{"formula": "gas-phase reaction SbMe2F → SbMe2 + F", "xc": "ωB97M(2)//PBE0-D3(BJ)", "bond dissociation enthalpy at 298 K [kJ/mol]": 458.4}
{"formula": "gas-phase reaction TiCl2(OH)2 → TiCl(OH)2 + Cl", "xc": "PBE0-D3(BJ)", "bond dissociation enthalpy at 298 K [kJ/mol]": 390.6, "reaction entropy at 298 K and 1 bar [J/(mol K)]": 139}
{"formula": "gas-phase reaction CFCl3 → CCl3 + F", "xc": "ωB97M-V//PBE0-D3(BJ)", "bond dissociation enthalpy at 298 K [kJ/mol]": 441.9, "Gibbs energy of reaction at 298 K and 1 bar [kJ/mol]": 397, "Gibbs energy of reaction at 500 K and 1 bar [kJ/mol]": 366, "Gibbs energy of reaction at 700 K and 1 bar [kJ/mol]": 335}
{"formula": "gas-phase reaction GaF(OH)2 → Ga(OH)2 + F", "xc": "ωB97M(2)//PBE0-D3(BJ)", "remark": "not checked against measurements", "bond dissociation enthalpy at 298 K [kJ/mol]": 519.4}
{"formula": "gas-phase reaction SiMe3F → SiMe3 + F", "xc": "CCSD(T)//PBE0-D3(BJ)", "bond dissociation enthalpy at 298 K [kJ/mol]": 666.7}
{"formula": "gas-phase reaction GaH2(NEtMe) → GaH(NEtMe) + H", "xc": "ωB97M(2)//PBE0-D3(BJ)", "remark": "not checked against measurements", "bond dissociation enthalpy at 298 K [kJ/mol]": 344.4}
{"formula": "gas-phase reaction AlEt3(SMe2) → AlEt3 + Me2S", "xc": "CCSD(T)//PBE0-D3(BJ)", "bond dissociation enthalpy at 298 K [kJ/mol]": 74.8}
{"formula": "gas-phase reaction AlMe2(NH2) → AlMe2 + NH2", "xc": "ωB97M-V//PBE0-D3(BJ)", "remark": "not checked against measurements", "bond dissociation enthalpy at 298 K [kJ/mol]": 467.2, "Gibbs energy of reaction at 298 K and 1 bar [kJ/mol]": 419, "Gibbs energy of reaction at 500 K and 1 bar [kJ/mol]": 386, "Gibbs energy of reaction at 700 K and 1 bar [kJ/mol]": 354}
{"formula": "gas-phase reaction W(NMe2)6 → W(NMe2)5 + NMe2", "xc": "r2SCAN-D4//PBE0-D3(BJ)", "remark": "not checked against measurements", "bond dissociation enthalpy at 298 K [kJ/mol]": 241.5}
{"formula": "the gas-phase reaction AlH2(OtBu) → AlH2 + OtBu", "xc": "r2SCAN-D4//PBE0-D3(BJ)", "remark": "not checked against measurements", "bond dissociation enthalpy at 298 K [kJ/mol]": 461.0}
{"formula": "gas-phase reaction Hf(MeCp)Me3 → Hf(MeCp)Me2 + Me", "xc": "ωB97M(2)//PBE0-D3(BJ)", "remark": "not checked against measurements", "bond dissociation enthalpy at 298 K [kJ/mol]": 332.8}
{"formula": "gas-phase reaction Pt(iPr-fmd)2 → Pt(iPr-fmd) + iPr-fmd", "case": "iPr-fmd: N,N'-diisopropylformamidinato", "xc": "ωB97M-V//PBE0-D3(BJ)", "remark": "not checked against measurements", "bond dissociation enthalpy at 298 K [kJ/mol]": 442.1, "Gibbs energy of reaction at 298 K and 1 bar [kJ/mol]": 369, "Gibbs energy of reaction at 500 K and 1 bar [kJ/mol]": 319, "Gibbs energy of reaction at 700 K and 1 bar [kJ/mol]": 271}
{"formula": "gas-phase reaction Rh(acac)3 → Rh(acac)2 + acac", "case": "acac: acetylacetonato", "xc": "ωB97M(2)//PBE0-D3(BJ)", "remark": "not checked against measurements", "bond dissociation enthalpy at 298 K [kJ/mol]": 309.0}
{"formula": "the gas-phase reaction TaF4(SH) → TaF4 + SH", "xc": "r2SCAN-D4//PBE0-D3(BJ)", "remark": "not checked against measurements", "bond dissociation enthalpy at 298 K [kJ/mol]": 332.8}
{"formula": "gas-phase reaction ZnCl(SH) → ZnCl + SH", "xc": "ωB97M(2)//PBE0-D3(BJ)", "remark": "not checked against measurements", "bond dissociation enthalpy at 298 K [kJ/mol]": 350.3}
{"formula": "gas-phase reaction Zn(SiMe3)2 → Zn(SiMe3) + SiMe3", "xc": "PBE0-D3(BJ)", "bond dissociation enthalpy at 298 K [kJ/mol]": 247.2, "reaction entropy at 298 K and 1 bar [J/(mol K)]": 176}